Compound & Symmetry & Functional & Calculated density [g/cc] & ΔE vs. competing phases [meV atom⁻¹] \\
\hline
potassium monoferrite & Ama2 & r2SCAN+U & 2.95 & 29 \\